Simulation summary

Formula, System, Method, Remark, "min. d(Mo–Ru), adsorbate Mo to surface Ru [angstrom]", "min. d(F–Ru), adsorbate F to surface Ru [angstrom]", "min. d(F–Al), adsorbate F to surface Al [angstrom]", Maximum change in Mo–F bond length upon adsorption [angstrom]
MoF6 on the bare RuAl(110) surface, "not dissociated, surface concentration 1.00E14 cm-2", r2SCAN+rVV10, "partly dissociated, with a bond stretched by over 18%; at best metastable, as a reacted form is lower in r2SCAN+rVV10", 2.29, 2.25, 1.81, 0.426